Computed values

formula	symmetry	system	theory	remark	result
NaO	Cmce	(110) surface, 6.4 Å slab	GGA-PBEsol	-	ionization energy 3.16 eV
RhNi3	Pm-3m	(111) surface, 4.1 Å film	HSEsol	doubtful: the run may have ended in a false, metastable or unconverged electronic or spin state	electron work function 4.77 eV